DFT results

Crystal; Space group; Case; Functional; Remark; Result
Ga4In2SeTe5; Cm; free-standing 2D crystal, thickness of 2 layers; r²SCAN+D3(BJ)+SOC; -; m_h* (harmonic average over directions) 0.443 m₀
Ga2SSe; Imm2; free-standing 2D crystal, thickness of 2 layers; vdW-DF2; -; m_h* (harmonic average over directions) 2.730 m₀
CsCuCdSeS; C2/m; -; DFT-r2SCAN; -; "m_h* (harmonic average over directions) 1.378 m₀; Voigt–Reuss–Hill shear modulus 7.65 GPa; E_Hill 20.50 GPa; Hill-averaged Poisson ratio 0.339; v_L (polycrystal) 2.549 km/s; transverse acoustic velocity v_T in polycrystalline form 1.257 km/s"
CdHg2Se4Sn; I-42m; -; DFT-r2SCAN; doubtful: the gap is so narrow that the bands may be inverted; m_h* (harmonic average over directions) 0.680 m₀
Na2S2SbScSe2; P2/m; -; DFT-PBEsol; -; "m_h* (harmonic average over directions) 0.336 m₀; Voigt–Reuss–Hill shear modulus 28.71 GPa; E_Hill 71.30 GPa; highest Gamma-point phonon wavenumber of the calculated cell 268.9 cm^-1; excess enthalpy over a mechanical mixture of P2/m Na2ScSbSe4 and P2/m Na2ScSbS4 14.60 meV atom⁻¹; Hill-averaged Poisson ratio 0.242"
KLi4Rb3Te4; I4mm; -; DFT-PBEsol; doubtful; m_h* (harmonic average over directions) 0.756 m₀
MgPb7SSe7; Cm; -; DFT-PBEsol; -; "m_h* (harmonic average over directions) 0.236 m₀; excess enthalpy over a mechanical mixture of C2/m MgPb7Se8 and C2/m MgPb7S8 2.875 meV atom⁻¹"
Br3LiSn; Cmc21; free-standing 2D crystal, 1-layer-thick film; rev-vdW-DF2; -; m_h* (harmonic average over directions) 1.109 m₀
Ba2Cl2PTl; P-6m2; -; LAK; -; m_h* (harmonic average over directions) 3.882 m₀
Ca2MgSe3; Immm; -; r²SCAN+D3(BJ)-ATM; -; m_h* (harmonic average over directions) 0.464 m₀
Hf3N4O2Zr; Amm2; -; DFT-PBEsol; doubtful: it relaxed to a cell whose proportions differ from the given one's by over 8%; "m_h* (harmonic average over directions) 0.552 m₀; excess enthalpy over a mechanical mixture of I4/mmm Zr2N2O and I4/mmm Hf2N2O 1.019 meV atom⁻¹"
O4SiSr2; P21/m; -; r²SCAN+D3(BJ); doubtful; m_h* (harmonic average over directions) 3.297 m₀
Li2TeI6; R-3; sheet, 1 layer; PBEsol+D3(BJ); doubtful; m_h* (harmonic average over directions) 4.221 m₀
AtNTh; P4/nmm; free-standing 2D crystal, thickness of 3 layers; rVV10; -; m_h* (harmonic average over directions) 0.337 m₀
As4Cd3O14Zn; P1; -; DFT-r2SCAN; -; m_h* (harmonic average over directions) 1.956 m₀
HgAsP; R3m; -; mTASK; -; m_h* (harmonic average over directions) 0.283 m₀
O3PdTe; P21/m; -; DFT-r2SCAN; -; m_h* (harmonic average over directions) 1.554 m₀
AlCrSe3; P21/m; -; revTPSS; -; "m_h* (harmonic average over directions) 0.875 m₀; largest atomic spin magnetic moment 3.019 μ_B"
PtSe4Zr; C2/m; -; EV93; -; m_h* (harmonic average over directions) 0.678 m₀
β-tridymite O2Si; -; -; MS2; doubtful; m_h* (harmonic average over directions) 1.475 m₀
CdO6Zn5; Cm; -; DFT-PBEsol; -; m_h* (harmonic average over directions) 0.275 m₀
GeI4Pb; C2/m; free-standing 2D crystal, thickness of 2 layers; DFT-HSE06; doubtful; m_h* (harmonic average over directions) 0.789 m₀
AsNa3Sb2Sr3; P-62m; -; MS0; -; m_h* (harmonic average over directions) 0.304 m₀
Ga2Al3N5; Imm2; -; MS2; doubtful; m_h* (harmonic average over directions) 0.854 m₀
As2PPd4SbZr3; Fmm2; -; DFT-PBEsol; -; "m_h* (harmonic average over directions) 0.412 m₀; excess enthalpy over a mechanical mixture of I-42m Zr3Pd4Sb2As2 and I-42m Zr3Pd4P2As2 8.534 meV atom⁻¹"
CdISbSe2; C2/m; -; rVV10+SOC; -; m_h* (harmonic average over directions) 0.721 m₀
Cs2Cd2SnTe4; C2/m; -; MS-PBEl; -; m_h* (harmonic average over directions) 0.863 m₀
Cl8Hf3Zr; Cm; -; optB88-vdW; doubtful; m_h* (harmonic average over directions) 0.626 m₀
BeCdSe2; I-42d; -; DFT (LDA); -; m_h* (harmonic average over directions) 0.322 m₀
SrO4Cl2; Ccce; sheet, 1 layer; rev-vdW-DF2; -; m_h* (harmonic average over directions) 3.283 m₀
AgCu3Ge2S6; P1; -; DFT-r2SCAN; -; "m_h* (harmonic average over directions) 0.309 m₀; excess enthalpy over a mechanical mixture of Cc Cu2GeS3 and Cc Ag2GeS3 10.92 meV atom⁻¹"
BeZnTeS; Cm; -; mTASK; doubtful; m_h* (harmonic average over directions) 0.359 m₀